crystal & symmetry & theory & remark & result & measured \\
\hline
Ga2La4Sn5 & No. 10 & DFT (r2SCAN) & metallic, and in good metals electrons carry most of the heat & K/G 1.49; longitudinal wave speed cL 4.12 km s⁻¹; shear sound velocity 2.45 km s⁻¹; average speed of sound 2.71 km s⁻¹; Debye temperature 264 K; minimum lattice thermal conductivity 0.54 W m-1 K-1 & - \\
CuLa6Sn2 & No. 189 & DFT (r2SCAN) & - & calculated energy band gap 0.00 eV & - \\
LiEu(SO4)2 & P-4n2 & hybrid DFT (HSE06) & - & calculated direct gap Eg^dir 2.81 eV & - \\
AcOCl & P4/nmm & DFT (r2SCAN) & - & elastic shear modulus 34.5 GPa; Young's modulus 89.0 GPa; Poisson's ratio 0.29; theoretical density 7.14 g/cm^3; B 70.5 GPa; universal elastic anisotropy (AU) 0.44 & density = 7.23 g/cm³ (tetragonal) \\